- CaPd3Ge (space group P4mm): r2SCAN+D3(BJ)-ATM formation enthalpy -0.7 eV per atom